r²SCAN predicts that tetragonal Ti$_4$Fe (space group I4/m) has a ρ of 5.359 g cm⁻³, an average nearest-neighbor distance ⟨d$_{NN}$⟩ of 2.551 Å, a cell parameter a of 7.148 Å, a lattice constant c of 3.000 Å and a Fe-site bond length averaged over the 8 nearest neighbours of 2.551 Å.
LDA predicts that cubic ordered Mg$_{0.25}$Hg$_{0.75}$S (space group P$\bar{4}$3m) has an incompressibility of 65 GPa.
r²SCAN gives cubic ordered Ge$_{0.375}$Si$_{0.625}$ (space group P$\bar{4}$3m) a cell parameter a of 5.518 Å, a ρ of 3.542 g cm⁻³ and an average nearest-neighbor distance ⟨d$_{NN}$⟩ of 2.377 Å.
HSE12s predicts that hexagonal Mn$_3$Pb (space group P6$_3$/mmc) has a volume per atom of 21.4 Å^3/atom.